Calculated properties

clean Ir(111), etch step CHF3(g) → CHF2 (on 1 Ir) + F (on 1 Ir) (CHF3 breaking its C-F bond), 1.02 nm² cell; r²SCAN+rVV10 (remark: not checked against measurements); energy of adsorption before the reaction step (negative if bound): -0.28 eV; energy of the product relative to the separated reactants: -0.17 eV